Computed values

## Ir(111), with a quarter layer of O in fcc hollows (2×2), Cl atom (bonded to W, and to Ir of the surface; Cl-W 2.82 Å, Cl-surface Ir 2.34 Å) of intact adsorbed WOCl4, coverage 0.98 per nm²
RPBE ΔSCF on r2SCAN+rVV10 geometries results
remark: not checked against measurements; partly dissociated, with a bond stretched by over 18%; at best metastable, as a reacted form is lower; a bond of the surface opens
Cl 2p3/2 BE shift (after adding the work function of the surface without adsorbates, reference: Cl attached to W in WOCl4 vapor): -2.92 eV

## cubic scandium(III) oxide (Ia-3), C_i
r2SCAN meta-GGA results
remark: the spin is unsure; a lower state may be missing; this charge state isn't settled
local magnetic moment on the C atom in charge state +1, within its PAW sphere: 0.34 μ_B
local magnetic moment on the C atom in charge state -1, within its PAW sphere: 0.28 μ_B